Calculated properties

Y2PCl3 in P4/mmm, Te-on-P substitution (TeP), site fraction 1/4; DFT (PBEsol); electronic density of states near the Fermi level (within about 0.4 eV): 0.124 states/eV per atom
ScV2N2Br(11-20) surface in P-6m2, 7.8 Å thin film; DFT (PBE); calculated bandgap: 0.00 eV
MgCd2Te3 in P3m1, As-on-Te substitution (AsTe) (next to 4 Cd), site fraction 1/12; DFT (PBE) (remark: doubtful); total magnetization of the cell: 0.422 Bohr magnetons; maximum spin magnetic moment on a single atom: 0.068 Bohr magnetons
Sn3Si3N8 in P-6, neutral N-site vacancy (VN) (next to 1 Si), pure-element reservoirs, 28-atom supercell; r2SCAN meta-GGA (remark: doubtful: the cell's symmetry or starting geometry may have kept it from a lower structure); defect formation energy: 1.88 eV
Ta5AuS in F-43m, neutral S vacancy, 28-atom cell, from the pure elements; PET-OMat-S (machine-learned potential); defect formation energy: 2.38 eV
Sc7AlN8 in Cmmm, neutral Sc-site vacancy (VSc) (site 2 of 3), calculated in a cell of 32 atoms; r2SCAN meta-GGA (remark: doubtful: the moment doesn't fit the electron count, so bands are partly filled on this k-mesh); total magnetization of the cell: 1.187 Bohr magnetons; maximum spin magnetic moment on a single atom: 0.135 Bohr magnetons
HfSiO in P4/nmm, Se-on-O substitution (SeO), site fraction 1/8; DFT (PBEsol); electronic density of states near the Fermi level (within about 0.4 eV): 0.238 states/eV per atom
SnGe2SeTe2 in P3m1, neutral Ge-site vacancy (VGe) (6-fold site), calculated in a cell of 24 atoms; DFT (PBE); average outward relaxation of the first-neighbor shell around the defect: 0.028 angstrom; greatest distance moved by any host atom: 0.497 angstrom